Computed values

With r²SCAN, we obtain for Y2Te3 (Fddd) (anion: Te) a hydrolysis energy (forming H₂Te) of -0.71 eV per H₂O.